[DFT-r2SCAN] 3C-SiC (space group F-43m), Li on C's site: lithium Bader net charge at a total defect charge of +3 = 0.81 e, lithium Bader net charge at a total defect charge of +2 = 0.81 e
[DFT-r2SCAN] interstitial Cu in organosilicate glass (SiCOH) with CH₂ making up a quarter of the inter-silicon bridges, defect charge +2, energetically preferred site of each cell, arithmetic mean over cells (remark: the glass is a bond-switching model; an electronic state is unsure): Bader charge of Cu = 1.17 e, total spin magnetic moment = 1 μ_B
[HSE06 (partly with r2SCAN force constants) + T-matrix and Boltzmann transport] rutile tin dioxide (space group P4₂/mnm, no. 136), P substituting for Sn, +1 charge state, 1 × 10²⁰ defects per cm³, excluding scattering by free carriers, isotropic average (remark: the same calculation in r2SCAN missed its lab check on dopants that give free carriers; the defect's scattering is probably a little low): lattice contribution to thermal conductivity at room temperature including boundary scattering with Lb = 20 nm = 10.1 W/m·K, lattice contribution to thermal conductivity at room temperature including boundary scattering with Lb = 100 nm = 17.9 W/m·K, lattice contribution to thermal conductivity at room temperature including boundary scattering with Lb = 1000 nm = 28.1 W/m·K
[r2SCAN+rVV10] slab model of the orthorhombic Pca21 Hf₀.₅Zr₀.₅O₂ (101) surface (free-standing, 8 cation layers), c-axis polarization, alternating hafnium and zirconium planes, uptake of 2 H₂O per face, negative face gaining 1 H⁺ from the positive face, both per 37 Å² cell (remark: not checked against measurements): mean QTAIM charge of the cations in cation plane 1 from the surface at the positive end of the polarization = 2.64 e, mean QTAIM charge of the cations in cation plane 2 from the surface at the positive end of the polarization = 2.67 e, mean QTAIM charge of the cations in cation plane 3 from the surface at the positive end of the polarization = 2.67 e, mean QTAIM charge of the cations in cation plane 4 from the surface at the positive end of the polarization = 2.67 e, mean QTAIM charge of the cations in cation plane 5 from the surface at the positive end of the polarization = 2.67 e, mean QTAIM charge of the cations in cation plane 6 from the surface at the positive end of the polarization = 2.67 e
[CCSD(T)//ωB97X-D3(BJ)] gas-phase ion-pair dissociation e⁻ + InH(NH₃) → In(NH₃)⁺ + H⁻ + e⁻ (remark: not checked against measurements): reaction threshold energy from thermochemistry at 0 K = 6.76 eV
[ωB97X-D3(BJ)] gaseous HCOOMe⁻, doublet, in loosely held pieces, anion of: methyl formate (remark: the ion is at best metastable): algebraically smallest Hirshfeld charge of an individual oxygen atom = -0.47 e, highest net charge on an individual oxygen atom from Hirshfeld population analysis = -0.44 e, spin population (Hirshfeld) of each oxygen atom = 0.00
[B2GP-PLYP-D3(BJ)//ωB97X-D3(BJ)] dissociative electron capture by gaseous WFCl₄ to give WFCl₃⁻ and atomic chlorine (remark: not checked against measurements): reaction threshold energy from thermochemistry at 0 K = 0.98 eV
[transition-state theory on RPBE with r2SCAN+rVV10's prefactor] Co/Cu(100) (single adatom) (remark: the same calculation in r2SCAN+rVV10 missed its lab check on barriers; the prefactor is assumed, and may be tenfold off): site-exchange rate per path with a top-layer atom, 25 °C = 3.5 s⁻¹, site-exchange rate per path with a top-layer atom, 100 °C = 910 s⁻¹, site-exchange rate per path with a top-layer atom, 250 °C = 520000 s⁻¹, site-exchange rate per path with a top-layer atom, 400 °C = 1.7e+07 s⁻¹
[RPBE//rev-vdW-DF2] reaction Ru(EtCp)2* + O* → Ru(EtCp)* + cyclo[C(CH2CH3)(O)CHCHCHCH]* on Ru(0001) precovered with 5.0 O per nm², 1.59 nm² surface supercell (remark: the clean surface's value is doubtful; DFT didn't follow the whole path; the clean surface's cell may differ in width; it binds differently on the clean surface): transition-state destabilization relative to the clean surface, both energies referenced to the gas (positive = less stable) = 1.98 eV
[rev-vdW-DF2] SiH3OC(CF3)(CHC(CF3)(O)) adsorbed on Rh(211) (remark: some starts fell apart, so it may be short-lived): ΔE_ZPE,ads = -0.04 eV, net QTAIM charge on the adsorbate = -0.63 e, ΔWF on adsorption, 1.78 nm² per adsorbate = 0.14 eV, highest adsorbate normal-mode frequency (harmonic approximation) = 3066 cm^-1
[ωB97X-D3(BJ)] gaseous SnMe(CF3), name: methyl(trifluoromethyl)tin: E_ZPE = 1.318 eV
[DFT-HSE06] O-vacancy defect near the interface of an amorphous Al₂O₃ film on amorphous InGa₃Zn₂O₈, a-InGa₃Zn₂O₈ side, 4.0 Å from interface 1, local coordination 2 Ga + 1 In (remark: one site in one model): net spin polarization N↑ − N↓ in charge state +1 = 1 μ_B, shortest Ga-Ga distance across the vacancy in charge state +1 = 3.19 Å, maximum Hirshfeld spin moment on a single atom (Ga), charge state +1 = 0.34 μ_B
[DFT-r2SCAN] Si dangling bond (backed by two Ge and one Si) with added SH near the interface of HfO2/SiO2 on Si0.75Ge0.25(001) strained to Si, 0.6 Å inside Si₀.₇₅Ge₀.₂₅ from its lower (001) interface with SiO₂ (interface 4) (remark: one site in one model; this method missed its lab check): S-H bond distance, charge state 0 = 1.344 Å, harmonic wavenumber of the S-H stretching vibration for charge state 0 = 2649 cm^-1, anharmonic S–H stretch-mode frequency at charge state 0 = 2547 cm^-1, harmonic vibrational frequency of the S-D stretch, charge 0 = 1902 cm^-1, S-D local vibrational mode (LVM) frequency with anharmonic correction, charge state 0 = 1849 cm^-1
[a collision-limit estimate on r2SCAN-D4//PBE0-D3(BJ)] gas-phase reaction GeBr4 → GeBr3 + Br (remark: not checked against measurements): upper bound on log10(k∞/s⁻¹) at 200 °C = -13.9, upper bound on log10(k∞/s⁻¹) at 300 °C = -8.4, upper bound on log10(k∞/s⁻¹) at 400 °C = -4.5
[HSE06 on r2SCAN+rVV10 geometries] La–Ge co-doped polar o-phase Hf₀.₅Zr₀.₅O₂ (Pca2_1) with La on 6.25% and Ge on 3.12% of cation sites, compensated by vacancies on 1.56% of O sites, no applied stress, one quasirandom Zr₁₅Hf₁₄La₂GeO₆₃ supercell, lowest-energy route found for polarity inversion of 32 f.u., path unconstrained (remark: not checked against measurements): activation barrier for ferroelectric switching = 25.4 meV per formula unit
[ωB97M-V//r2SCAN+rVV10 with a CCSD(T) cluster correction] amorphous SiO2 with 4.1 OH per nm², reaction O-H* + O-AlMe2* → (O)2AlMe* + CH4 (later ligand exchange; following O-H* + AlMe3 → O-AlMe2* + CH4; the grafted Al is bonded to one O and one OH of the surface), 1.45 nm² cell (remark: r2SCAN+rVV10 missed its lab check on barriers; a higher saddle may lie on the way; one patch of a glass that a learned potential made): forward activation energy = 0.69 eV, backward barrier from the adsorbed products = 1.74 eV
[transition-state theory on HSE06-D3(BJ)//r2SCAN+rVV10] amorphous TiO₂ film surface with an areal OH density of 4.1/nm², reaction [C4H9S]* + Ru(tmm)(CO)3 → [C4H9S]Ru(tmm)(CO)2* + CO (Ru(tmm)(CO)3 = tricarbonyl(trimethylenemethane)ruthenium) at a full inhibitor layer of butanethiol (bound by BuSH + OH* → C4H9S* + H2O; 2.7 per nm²), 1.46 nm² periodic slab, gas held at 10 Pa (remark: not checked against measurements; from a constrained structure, not a true saddle; one patch of a glass that a learned potential made; with estimated vibrations): log10 of the net turnover frequency in s⁻¹ at 150 °C, neglecting competing reactions = -9.8, log10 of the net turnover frequency in s⁻¹ at 250 °C, neglecting competing reactions = -8.1, log10 of the net turnover frequency in s⁻¹ at 350 °C, neglecting competing reactions = -6.9
[TASK on r2SCAN geometries] P-4m2 Si₃Ge with 2.5×10²⁰ Bi atoms/cm³ occupying 0.694% of the Si positions, ordered alloy, periodic array of neutral dopants, site beside 2 Si and 2 Ge, at the undoped r2SCAN lattice, site symmetry mm2, no spin-orbit coupling (remark: the same calculation in HSE06 missed its lab check; another form is close in energy, and other methods may prefer it): electron optical mass (pristine host, rigid-band model, same carrier concentration) = 0.448 m_e, unscreened plasma energy of the undoped host in the rigid-band approximation at the same electron concentration = 0.880 eV
[DFT-PBEsol] Zr-doped wurtzite Al₀.₇₅Sc₀.₂₅N with Zr on 6.25% of cation sites and charge-compensating vacancies on 2.08% of cation sites, (0001) film, 0% epitaxial strain, one Al₃₂Sc₁₂Zr₃N₄₈ SQS supercell (remark: the same calculation in HSE06 missed its lab check): calculated band gap (counting any defect levels) = 2.40 eV
[r2SCAN+rVV10] single Cl atom adsorbed on an a-Al₂O₃ slab bearing 7.2 OH per square nanometre, coverage of 0.90 × 10¹⁴ cm⁻² (remark: one small patch, and a learned potential made the glass; the surface is metastable, as it has a lower form; a bond of the surface opens): shortest interfacial Cl-O bond, adsorbate Cl to substrate O = 2.41 Å
[rev-vdW-DF2] a 2-atom Sb cluster on monolayer WSe2, lowest form found, unreacted with the surface (remark: the same calculation in r2SCAN+rVV10 missed its lab check): Eb/n relative to isolated adatoms (positive = attractive) = 1.53 eV, energy to remove one atom from the cluster as an isolated adatom = 3.06 eV, per-atom atomization energy of the supported cluster, to free atoms and the bare surface = 1.83 eV
[r2SCAN + T-matrix and Boltzmann transport] B1 magnesium oxide, Ba substituting for Mg, neutral, defect concentration 1 × 10²⁰ cm⁻³ (remark: this method missed its lab check): lattice thermal conductivity (LTC) at T = 200 K = 46.1 W/m·K, lattice thermal conductivity (LTC) at T = 400 K = 26.9 W/m·K, lattice thermal conductivity (LTC) at T = 600 K = 18.6 W/m·K
[r2SCAN on HSE06 geometries] c-silicon, Au substitutional next to the H interstitial, charge 0, spin 1, about Cs symmetry, nucleus: Si with 4 Si at 2.36 to 2.37 Å, 6.01 Å from the atom with the most spin, mean of 2 alike (remark: the ground state is unsure; the isotropic part lacks core polarization): Fermi-contact hyperfine coupling a for silicon-29 = -12.2 MHz, ²⁹Si dipolar hyperfine coupling T (A∥ = a_iso + 2T) = -2.25 MHz
[HSE06 (relaxed in HSE06)] missing oxygen atom in amorphous In-Ga-Zn oxide with In, Ga and Zn in the atomic ratio 4:1:1, Δμ = 0 relative to ½O₂, EF = CBM, sample 7 with 174 atoms (remark: a learned potential made the glass; not checked against measurements; the highest saddle's energy is only estimated): E_f + Em (lowest formation energy, long-range migration barrier), q = +2 = 3.16 eV
[transition-state theory on optB88-vdW//r2SCAN+rVV10] W(110), with half a layer of O in threefold hollows (2×1), reaction MoF6 → MoF5* + F*, 1.13 nm² cell, gas at 10 Pa (remark: r2SCAN+rVV10 missed its lab check on sticking probabilities; includes a rearrangement of the surface): Arrhenius activation energy at 250 °C, relative to the adsorbed state = 0.10 eV, log10 of the rate constant from the adsorbed state in s⁻¹ at 250 °C = 11.8, log10(r_fwd / s⁻¹) per site at 250 °C, reverse reaction neglected = 4.2
[rev-vdW-DF2//r2SCAN+rVV10] otherwise H-covered Si(001)-2×1, reaction Si2H6(g) → SiH3* + SiH3* (dissociative adsorption; SiH3 goes to the Si atom and SiH3 to the Ga atom) at the two atoms of one dimer (bare Si and bare Ga), 2.36 nm² cell (remark: r2SCAN+rVV10 missed its lab check on barriers): activation barrier from the adsorbed state = 0.48 eV, ETS relative to separated reactants = 0.07 eV, activation energy for the back reaction = 1.41 eV, maximum uphill energy along the reaction pathway, from any state to any later one = 0.48 eV
[ωB97M-V//ωB97X-D3(BJ)] the gas-phase dissociative electron attachment e⁻ + tBuNHNH2 → (CH3)2CNHNH2⁻ (as loosely held pieces) + CH3, parent molecule: tert-butylhydrazine (remark: not checked against measurements): reaction threshold energy from thermochemistry at 0 K = 1.96 eV
[ωB97M-V//ωB97X-D3(BJ)] gaseous C2F5Cl, name: chloropentafluoroethane: Cl 3p weight in the added electron's orbital for the strongly elongated anion = 46 %, C 2p weight in the added electron's orbital for the strongly elongated anion = 27 %, F 2p weight in the added electron's orbital for the strongly elongated anion = 11 %, C 2s weight in the added electron's orbital for the strongly elongated anion = 10 %, share of the extra electron's orbital in the much stretched anion that lies outside the free atoms' occupied shells = 5 %, root-mean-square radius of the extra electron's orbital in the much stretched anion = 1.8 Å
[r2SCAN+rVV10] La in place of Hf at the head-to-tail 90° domain wall on (011) in polar orthorhombic (Pca21) HfO2, a twin that exchanges b and c, by the operation (a,c,b), charge -1, defect at (0, 0, 0) of the non-polar parent's cell, one defect per 74 Å² of wall, wall moving with oxygen staying in its cation tetrahedron (remark: not checked against measurements; the periodic cell distorts the wall's potential step; the wall slides freely from some places; uncorrected for its images' field, which can attract the wall): highest overall energy barrier for domain-wall motion past the defect in the easier direction = 0.324 eV, maximum cumulative energy rise as the domain wall passes the defect, harder direction = 0.498 eV
[transition-state theory on ωB97M(2)//PBE0-D3(BJ)] gas-phase reaction SrCp2 + H2O → SrCp(OH) + CpH (remark: not checked against measurements; the saddle lies below the separated products; the barrier from the reactants' complex may be much higher): log10 of the pseudo-first-order rate constant in s⁻¹ at 100 Pa of co-reactant and 200 °C = 0.0, log10 of the pseudo-first-order rate constant in s⁻¹ at 100 Pa of co-reactant and 300 °C = 0.6, log10 of the pseudo-first-order rate constant in s⁻¹ at 100 Pa of co-reactant and 400 °C = 1.0
[r2SCAN + T-matrix and Boltzmann transport] zincblende indium phosphide, Pb substituting for In, defect charge +1, carrier-phonon scattering not included (remark: this method missed its lab check on dopants that give free carriers; the defect's scattering is probably a little low): κL at room temperature with 1 × 10¹⁷ defects/cm³ = 64.0 W/m·K, κL at room temperature with 1 × 10¹⁸ defects/cm³ = 61.8 W/m·K, phonon thermal conductivity at room temperature and a defect density of 1 × 10¹⁹ cm⁻³ = 50.1 W/m·K, kph (300 K, defect conc. 1e20 cm⁻³) = 28.4 W/m·K, κph (T = 300 K, n_def = 1 × 10²¹ cm⁻³) = 12.4 W/m·K
[r2SCAN+rVV10] F-terminated β-Ga₂O₃(010) (11.6 F/nm²), reaction Ga* + 3 F* + SiH4(g) → Ga vacancy + GaHF2(g) + SiH3F(g) at a top Ga atom (originally bonded to 3 F and 2 O), surface unit cell of 1.37 nm² (remark: this method missed its lab check on which materials etch; the surface is metastable, as it has a lower form): overall reaction energy per removed atom = 4.13 eV